Computed values

HSE06 run on Rb2BaSrBr6 (space group P21/c) finished: theoretical min. direct gap = 5.77 eV, theoretical band gap with SOC = 5.61 eV, theoretical lowest direct energy gap with spin–orbit effects = 5.61 eV
HSE06 run on C9H19O4PSi (space group P2_1, no. 4) finished: theoretical min. direct gap = 6.22 eV, theoretical band gap with SOC = 6.13 eV